DFT results

## hexagonal La2O3(0001) hydroxylated to 10.0 OH groups/nm², surface O atom (bonded to H and 2 La, and to Zr of the adsorbate; level with the adsorbate-free surface's top heavy atom) beside the adsorbed product of the step O-H* + O-Zr(NMe2)3* → (O)2Zr(NMe2)2* + HNMe2 (earlier: Zr(NMe2)4 binds at O-H and loses NMe2 as HNMe2), coverage 0.83 per nm²
PBEsol ΔSCF on r2SCAN+rVV10 geometries results
remark: its lab check passed, but had no case like this; one of several forms of this termination; the surface is metastable, as it has a lower form; the product may have lower forms; a little less sure, as it converged slowly
O 1s binding energy (referenced to the vacuum level of the adsorbate-free surface, calibrated to one measured line): 534.77 eV

## a-Al2O3 (7.2 OH/nm²), O atom (bonded to C and Ti; one of 2 alike) of intact adsorbed Ti(OiPr)4, coverage 0.45 per nm²
PBEsol ΔSCF on r2SCAN+rVV10 geometries results
remark: its lab check passed, but had no case like this; one small patch, and a learned potential made the glass; the surface is metastable, as it has a lower form; a bond of the surface opens
O 1s binding energy (referenced to the vacuum level of the adsorbate-free surface, calibrated to one measured line): 536.81 eV
O 1s relative binding energy (substrate line set to zero): 0.77 eV

## clean (-111) face of ZrO2 in the monoclinic phase, surface O atom (bonded to 2 Zr, and to Ti of the adsorbate; level with the adsorbate-free surface's top heavy atom; one of 2 alike) beside reacted TiI4 (split into I3Ti (on O and Zr) and I (on Zr)), coverage 0.75 per nm²
r2SCAN ΔSCF on r2SCAN+rVV10 geometries results
remark: its lab check passed, but had no case like this; other products may be lower
O 1s binding energy (referenced to the vacuum level of the adsorbate-free surface, calibrated to one measured line): 535.45 eV
O 1s relative binding energy (substrate line set to zero): 0.30 eV
initial-state contribution to the substrate-referenced oxygen 1s binding-energy shift: 0.55 eV
final-state component of the O 1s CLS (referenced to the substrate line): -0.25 eV

## α-cristobalite SiO2(101) surface with 2.4 OSi(CH3)3 and 2.4 OH groups per nm², surface O atom (bonded to H and Si, and to Ta of the adsorbate; 3.4 Å below the adsorbate-free surface's top heavy atom) beside intact adsorbed TaF5, coverage 0.61 per nm²
PBEsol ΔSCF on r2SCAN+rVV10 geometries results
remark: its lab check passed, but had no case like this; one of several forms of this termination
O 1s binding energy (referenced to the vacuum level of the adsorbate-free surface, calibrated to one measured line): 539.13 eV
O 1s relative binding energy (substrate line set to zero): 1.91 eV

## amorphous HfO2 with 6.7 F per nm², O atom (bonded to 2 H, and to Hf of the surface; donating an H bond to F) of intact adsorbed H2O, coverage 0.84 per nm²
r2SCAN ΔSCF on r2SCAN+rVV10 geometries results
remark: its lab check passed, but had no case like this; one small patch, and a learned potential made the glass; the surface is metastable, as it has a lower form; a bond of the surface opens
O 1s binding energy (referenced to the vacuum level of the adsorbate-free surface, calibrated to one measured line): 540.09 eV
O 1s relative binding energy (substrate line set to zero): 4.46 eV
initial-state contribution to the substrate-referenced oxygen 1s binding-energy shift: 2.10 eV
final-state component of the O 1s CLS (referenced to the substrate line): 2.36 eV

## β-Si3N4 (0001) facet functionalized with NH2 at 6.0/nm² and NH at 6.0/nm², O atom (in C5CrO5; bonded to C; 2.4 Å above the adsorbate-free surface's top heavy atom; one of 4 alike) of the adsorbed product of the step Cr(CO)6 → Cr(CO)5* + CO, coverage 0.67 per nm²
PBEsol ΔSCF on r2SCAN+rVV10 geometries results
remark: its lab check passed, but had no case like this; the product may have lower forms; less sure, as electrons probably drifted into a level that the hole pulls down
O 1s binding energy (referenced to the vacuum level of the adsorbate-free surface, calibrated to one measured line): 537.25 eV

## hydroxylated β-Ga2O3(010), with 5.8 terminal OH and 5.8 bridging OH per nm², surface O atom (bonded to 2 H and Ga; donating an H bond to O; 0.2 Å below the adsorbate-free surface's top heavy atom) beside reacted HCOOH (split into CHO2 (on Ga) and H (on O)), coverage 0.73 per nm²
PBEsol ΔSCF on r2SCAN+rVV10 geometries results
remark: its lab check passed, but had no case like this; other products may be lower
O 1s binding energy (referenced to the vacuum level of the adsorbate-free surface, calibrated to one measured line): 538.38 eV
O 1s relative binding energy (substrate line set to zero): 2.61 eV

## bare Cu(111) slab, O atom (in C6H5CoO; bonded to C) of the adsorbed product of the step CoCp(CO)2 → Co(C5H5)(CO)* + CO*, coverage 1.14 per nm²
PBEsol ΔSCF on r2SCAN+rVV10 geometries results
remark: its lab check passed, but had no case like this; not fully relaxed in its magnetic state; the product may have lower forms
O 1s core-level binding energy relative to EF (calibrated against one experimental peak): 531.62 eV

## Ir(111), with a quarter layer of O in fcc hollows (2×2), surface O atom (bonded to Ir, and to Al of the adsorbate; 0.9 Å above the adsorbate-free surface's top heavy atom) beside reacted AlH3(NMe3) (split into C3H11AlN (on Ir and O) and H (on Ir)), coverage 0.98 per nm²
PBEsol ΔSCF on r2SCAN+rVV10 geometries results
remark: its lab check passed, but had no case like this; other products may be lower
O 1s core-level binding energy relative to EF (calibrated against one experimental peak): 528.78 eV

## bare MgO(100), O atom (bonded to C, and to 4 Mg of the surface) of intact adsorbed Mo(CO)6, coverage 0.71 per nm²
PBEsol ΔSCF on r2SCAN+rVV10 geometries results
remark: its lab check passed, but had no case like this; a bond of the surface opens
O 1s binding energy (referenced to the vacuum level of the adsorbate-free surface, calibrated to one measured line): 536.18 eV
O 1s relative binding energy (substrate line set to zero): 2.14 eV

## hydroxylated anatase TiO2(001) at a terminal OH coverage of 4.7 nm⁻², surface O atom (bonded to H, and to C of the adsorbate; accepting an H bond from O, donating an H bond to O; 1.3 Å above the adsorbate-free surface's top heavy atom) beside reacted MeCHO (turned into C2H5O2 (with OH from the slab, on Ti)), coverage 0.78 per nm²
HSE06 ΔSCF on r2SCAN+rVV10 geometries results
remark: the real surface's full reconstruction is left out; other products may be lower
O 1s binding energy (referenced to the vacuum level of the adsorbate-free surface, calibrated to one measured line): 538.03 eV
O 1s relative binding energy (substrate line set to zero): 2.27 eV

## amorphous Ta2O5 with 4.7 OH per nm², surface O atom (bonded to 2 Ta, and to Ta of the adsorbate; 1.9 Å below the adsorbate-free surface's top heavy atom) beside the adsorbed product of the step O-H* + O-Ta(NMe2)4* → (O)2Ta(NMe2)3* + HNMe2 (earlier: Ta(NMe2)5 binds at O-H and loses NMe2 as HNMe2), coverage 0.79 per nm²
PBEsol ΔSCF on r2SCAN+rVV10 geometries results
remark: its lab check passed, but had no case like this; one small patch, and a learned potential made the glass; the surface is metastable, as it has a lower form; the product may have lower forms
O 1s binding energy (referenced to the vacuum level of the adsorbate-free surface, calibrated to one measured line): 535.73 eV
O 1s relative binding energy (substrate line set to zero): 0.39 eV

## TiN(111) with NH adsorbed at 100% of the lattice positions that the next N atoms would occupy, O atom (bonded to C, and to Ti of the surface; accepting an H bond from O) of intact adsorbed hexafluoroacetylacetone (enol), coverage 1.08 per nm²
PBEsol ΔSCF on r2SCAN+rVV10 geometries results
remark: its lab check passed, but had no case like this; an idealized termination; a bond of the surface opens
O 1s core-level binding energy relative to EF (calibrated against one experimental peak): 531.68 eV